- scheelite-type cesium pertechnetate(100) surface, 9.0 Å film: DFT (PBEsol) calculated bandgap energy 3.0 eV
- monoclinic Zr₃Ni₄Si₂Ge₂ (Cm): MACE-MPA-0 (machine-learned potential) polycrystalline transverse sound velocity 3.652 km/s, θD^el 491.1 K
- hexagonal Cu₃Sn (P6₃/mmc), Sb_Cu defect, 1 in 18: r2SCAN meta-GGA unit-cell parameter a 5.720 angstrom, lattice constant c 4.215 angstrom, average distance from the dopant site to its 12 nearest neighbors 2.870 angstrom, atomic volume change ΔΩ/Ω0 6.627 %
- monoclinic CaCrF₅ (C2/c): MS0 (remark: doubtful: it includes the strain energy of another functional's geometry) enthalpy of formation -3.4 eV atom⁻¹